formula, symmetry, case, functional, a-axis lattice constant [Å], cell parameter along the c axis [Å], mean distance between the dopant and its 2 nearest neighbours [Å], relative change in mean atomic volume [%]
tetragonal ScY2MgC, "P4/mmm, no. 123", "hafnium-for-scandium substitution (Hf_Sc), 1/6 substitution", r2SCAN meta-GGA, 5.044, 4.515, 2.204, -0.272